DFT results

formula; space group; theory; result
manganese palladium arsenide Mn3PdAs; P-4m2, tetragonal; HSE06 hybrid DFT; calculated band gap 0.0 eV
In2TiF6; C2/m; r2SCAN+rVV10; formation energy -2.9 eV per atom